{"formula": "ScNi2Si2", "sg": "I4/mmm", "case": "r2SCAN structure", "xc": "LAK + Boltzmann transport with a constant mean free path", "remark": "the same calculation in r2SCAN missed its lab check", "ordinary Hall effect (OHE) coefficient in a weak a-axis magnetic field at 295 K (negative for electrons) [×10⁻¹⁰ m³/C]": 0.994, "low-field ordinary Hall coefficient RH at 295 K for B ∥ c [×10⁻¹⁰ m³/C]": -0.208, "295 K ordinary Hall coeff. (low field, avg. over directions, − for electrons, + for holes) [×10⁻¹⁰ m³/C]": 0.593}
{"formula": "cubic InSb", "sg": "No. 216", "case": "tensile loading in the [111] direction, uniaxial stress state", "xc": "r²SCAN", "true tensile stress at 1% strain [GPa]": 0.72, "true tensile stress at 2.5% strain [GPa]": 1.78, "true tensile stress at 5% strain [GPa]": 3.46, "true tensile stress at 7.5% strain [GPa]": 5.00, "true tensile stress at 10% strain [GPa]": 6.29, "true tensile stress at 12.5% strain [GPa]": 7.30}